At the r2SCAN ΔSCF on r2SCAN+rVV10 geometries level, a Br atom (bonded to 2 La of the surface; accepting 2 H bonds from O) of reacted HBr (split into Br (on La) and H (on O)) on hydroxylated hexagonal La2O3(0001) surface at a coverage of 10.0 OH nm⁻² (adsorption density 0.83 nm⁻²) (remark: its lab check passed, but had no case like this; one of several forms of this termination; the surface is metastable, as it has a lower form; other products may be lower; a little less sure, as it converged slowly) shows a core-level Br 3d5/2 binding energy (from the vacuum level of the adsorbate-free surface, calibrated to one measured line) of 72.14 eV. According to r2SCAN, a Ga atom (bonded to 4 O; 2.75 Å from the defect) (the higher in shift of 2 such) at interstitial H (charge -1; as a hydroxyl; nearest metals Zn at 2.2 Å, Ga at 2.6 Å, Ga at 2.7 Å, Ga at 2.8 Å and Ga at 2.9 Å) in Ga-Zn-O in the amorphous phase (Ga:Zn at. ratio 5:1) (remark: not checked against measurements; a learned potential made the glass; metals trap two of the electrons; includes a lasting rearrangement of the glass; without the cell's charged background, about 0.2 eV higher per unit of positive charge; with the core hole its sign may differ) has an initial-state Ga 1s binding-energy shift (relative to its element's mean in the defect-free film) of -0.09 eV and an initial-state Ga 1s binding-energy shift (relative to the same atom without the defect) of -0.32 eV. At the r2SCAN+rVV10 level, one CO molecule in glassy As2Se3 (at rest in the lowest-energy site of one cell, centered 3.26 Å from the nearest atom of the pristine glass, shortest contact O–Se 3.35 Å) (remark: a learned potential made the glass) shows a harmonic wavenumber of the guest with the glass held still (highest mode) of 2140 cm-1, a harmonic wavenumber of the guest with the glass held still (2nd highest mode) of 130 cm-1, a harmonic wavenumber of the guest with the glass held still (3rd highest mode) of 110 cm-1, a harmonic wavenumber of the guest with the glass held still (4th highest mode) of 80 cm-1, a harmonic wavenumber of the guest with the glass held still (5th highest mode) of 70 cm-1 and a harmonic wavenumber of the guest with the glass held still (6th highest mode) of 40 cm-1. At the r2SCAN level, an O atom (neighbours Zn at 1.91 Å (which has 4 O), Zn at 2.00 Å (4 O), Zn at 2.01 Å (4 O), In at 2.13 Å (4 O); 2.89 Å from the defect) at an O vacancy (charge 0; the missing O was bonded to 1 In and 2 Zn; nearest metals Zn at 1.4 Å, Zn at 1.7 Å, In at 1.9 Å, Zn at 3.4 Å and Zn at 3.5 Å) in amorphous In-Zn oxide (In:Zn = 1:1) (remark: not checked against measurements; a learned potential made the glass; with the core hole its sign may differ) shows an initial-state O 1s binding-energy shift (relative to its element's mean in the defect-free film) of 0.06 eV and an initial-state O 1s binding-energy shift (relative to the same atom without the defect) of 0.15 eV. At the DD-r2SCAN level, a complex of substitutional lithium on the magnesium site and substitutional lithium on the magnesium site in B1 magnesia (lowest-energy configuration for each charge state) (remark: the supercell may bias an open shell's anisotropy; not checked against measurements) shows a slope of the formation energy with tensile biaxial strain in the (001) plane (charge -1, Fermi level at the valence band top, minimum over orientations) of -18 meV/%, a slope of the formation energy with tensile biaxial strain in the (001) plane (charge -1, Fermi level at the valence band top, maximum over orientations) of -15 meV/%, a slope of the formation energy with tensile strain under uniaxial stress along [110] (charge -1, Fermi level at the valence band top, minimum over orientations) of -38 meV/% and a slope of the formation energy with tensile strain under uniaxial stress along [110] (charge -1, Fermi level at the valence band top, maximum over orientations) of 21 meV/%. At the HSE06 on r2SCAN geometries level, O on C's site at the 30° Shockley partial in C [Fd-3m] (Burgers vector 1/6⟨112⟩, line along ⟨110⟩, glide plane (111), core structure: glide set, with its core atoms paired along the line, one defect per 10.1 Å of line) (remark: the same calculation in r2SCAN missed its lab check in Si) shows a binding energy to the dislocation (positive if they attract, charge 0) of 3.34 eV, a binding energy to the dislocation (positive if they attract, charge +1) of 3.05 eV and a binding energy to the dislocation (positive if they attract, charge -1) of 3.91 eV. At the r2SCAN level, a complex of substitutional indium on the gallium site and substitutional tin on the gallium site in monoclinic gallia (charge +1, on the Ga site with 6 O at 1.94 to 2.07 Å, atom: O with 2 Ga at 1.89 to 2.12 Å, 1 Sn at 2.10 Å and 1 In at 2.19 Å, 2.1 Å from the defect) shows a Bader charge of O (ground state) of -1.31 e and a change in the Bader charge of O (from the perfect crystal) of 0.00 e. According to HSE06, substitutional rhenium on the silicon site in alpha-quartz silicon dioxide (charge +2, spin 1/2, about C2 symmetry, nucleus: O with 1 Si at 1.73 Å and 1 Re at 1.77 Å, 1.77 Å from the atom with the most spin, mean of 2 alike) has a net p spin on the atom (in its PAW sphere) of 0.069 electrons. According to LAK on r2SCAN geometries, an O atom (neighbours Ga at 1.85 Å (which has 4 O), Zn at 1.93 Å (4 O), Zn at 1.96 Å (4 O); 3.1 Å from the defect) at an O vacancy (charge 0; the missing O was bonded to 4 Zn; nearest metals Zn at 1.6 Å, Zn at 1.7 Å, Zn at 1.9 Å, Zn at 2.4 Å and Zn at 3.1 Å) in Ga-Zn-O in the amorphous phase (Ga:Zn at. ratio 1:5) (remark: such values missed their lab check; a learned potential made the glass) has a quadrupole coupling C_Q of ¹⁷O of 4.57 MHz and a field-gradient asymmetry η of 0.11. At the ωB97M-V//r2SCAN+rVV10 level, the etch step (*As)(*Cl)GaCl2 → the surface without it + GaCl3(g) (GaCl3 leaving; once the site has reacted with 3 Cl2) on bare In0.5Ga0.5As(110) (1.46 nm² cell) (remark: not checked against measurements; no saddle was found; the alloy is an ordered stand-in) shows an activation barrier of 1.17 eV. At the PBEsol level, BaTiO3 perovskite, Ba site shared with 1 Bi and 1 K per 8 formula units (lowest-energy config. found, zero-stress cell, s.g. Cm, pc axes a ≤ b ≤ c, monodomain, const. strain, 0 K) (remark: the same calculation in r2SCAN+rVV10 missed its lab check; a very soft mode makes the permittivity uncertain along one axis; functionals give different space groups; the cell is polar, so this may be a frozen ferroelectric's response) shows a lowest principal static permittivity of 21.6, a middle principal static permittivity of 540 and a highest principal static permittivity of 570. According to PBEsol at r2SCAN's lattice, Be on Ga's site next to a vacancy of N in wurtzite GaN [P63mc] (charge +2, Cs symmetry) has a mean distance from Be to 3 N neighbours (for the defect's Be) of 1.702 Å. According to r2SCAN, an O atom (bonded to 4 In; 3.57 Å from the defect) at interstitial H (charge -1; as a hydroxyl; nearest metals In at 2.5 Å, In at 2.6 Å, In at 2.8 Å, In at 2.9 Å and In at 3.0 Å) in non-crystalline In2O3 (remark: such values missed their lab check; a learned potential made the glass; it may ionize in a larger cell; metals trap two of the electrons, and in HSE06 such forms are almost never as stable as charge +1; includes a lasting rearrangement of the glass) has a quadrupole coupling C_Q of ¹⁷O of 1.08 MHz and a field-gradient asymmetry η of 0.68. At the LAK ΔSCF on r2SCAN geometries level, a Ga atom (with a share of the trapped electrons; neighbours O at 1.87, 1.89 and 1.94 Å; nearest metal Ga at 2.43 Å; 1.31 Å from the defect) at an O vacancy (charge 0; the missing O was bonded to 3 Ga; nearest metals Ga at 1.3 Å, Ga at 1.8 Å, Ga at 2.9 Å, Zn at 3.4 Å and Ga at 3.5 Å) in Ga-Zn-O in the amorphous phase (Ga:Zn at. ratio 2:1) (remark: not checked against measurements; a learned potential made the glass; includes a lasting rearrangement of the glass) shows a core-level Ga 2p binding-energy shift (relative to its element's mean in the defect-free film) of -0.60 eV. At the PBEsol level, (Zn, Ge) co-doped layered hexagonal AlN with 12.5% Zn and 12.5% Ge on the cation sites, layers held flat (relaxed lattice parameters and positions (zero stress), one Al36Zn6Ge6N48 SQS, no configurational averaging) (remark: not checked against measurements) shows an energy relative to the wurtzite phase of 263.6 meV per formula unit. At the r2SCAN with semicore states level, an In atom (bonded to 5 O at 2.07 to 2.19 Å) (the higher in coupling of 2 such) in a-InGaZnO (In:Ga:Zn = 3:2:1) (pristine structure from quench run 6) (remark: such values missed their lab check, which had only other elements; a learned potential made the glass) shows a quadrupole coupling C_Q of ¹¹⁵In of 188 MHz. At the r2SCAN on HSE06 geometries level, a nitrogen antisite on the boron site in h-boron nitride [P6_3/mmc] (charge state +1, total spin S = 1/2, near-D3h symmetry, experimental lattice constants) shows a net spin on all the B atoms of 0.10 electrons and a net spin on all the N atoms of 0.90 electrons. At the r2SCAN+rVV10 level, a surface F atom (bonded to Hf; 0.4 Å below the adsorbate-free surface's top heavy atom) beside intact adsorbed N2H4 on fluorinated monoclinic HfO2(-111), with 18.3 F per nm² (coverage 0.76 per nm²) (remark: the surface is metastable, as it has a lower form; a bond of the surface opens) shows a bond length F-Hf of 1.91 Å. According to HSE06 on r2SCAN geometries, an ordered alloy formed by replacing 1 out of every 16 Ge atoms with Mg in germanium [Fd-3m] (electrically neutral F-43m cell of Ge15Mg, tensile test along [111], fully relaxed apart from the imposed strain) (remark: on a coarse k-mesh that may miss the band edges) has a band gap (from the highest filled to the lowest empty level, so zero if the guest adds carriers, at r2SCAN's highest stress) of 0.00 eV. At the r2SCAN+rVV10 with HSE06 band edges level, Ta on Cd's site in zinc-blende CdTe [F-43m] (remark: spin-orbit coupling matters here, and is left out; less sure for a partly filled d or f shell) shows a transition level above valence band (+2/+1) of 0.46 eV and a transition level below conduction band (+2/+1) of 1.11 eV. At the r2SCAN+rVV10 level, substitutional iridium on the indium site in ordered In0.75Al0.25As [P-43m] (alloy with ordered site occupancies) (remark: the spin is unsure) shows a unpaired electrons (charge +2) of 0.0, a unpaired electrons (charge +1) of 1 and a local moment on the Ir atom (charge +1, in its PAW sphere) of 0.41 μB. At the r2SCAN level, interstitial P in PbZrO3 [Pbam] shows a Bader charge of the P atom (defect charge +5) of 3.85 e, a Bader charge of the P atom (defect charge +3) of 2.55 e, a Bader charge of the P atom (defect charge -1) of -0.21 e and a Bader charge of the P atom (defect charge -3) of -1.31 e. According to r2SCAN+rVV10, the removal of one surface atom as NF3(g) on initially bare ZrN(100), after replacing 2.4 N per nm² by 3 F each (0.84 nm² cell) (remark: not checked against measurements; an upper bound) has a removal energy (at the easiest site found, with any ligands taken from the surface) of 17.74 eV. According to HSE06-D3(BJ) on r2SCAN+rVV10 geometries, one H2 molecule on free-standing pristine monolayer 1H-MoS2 (in its physisorption well) has a calculated gap between the filled and empty levels at Γ (in a periodic sheet of 81 atoms) of 2.17 eV.